* Ni6CrO8 [R-3m]: r2SCAN largest on-site spin moment 2.280 μB
* MgCdC12 [P6/mmm], at 10 GPa: PBEsol V/N 9.9 Å³/atom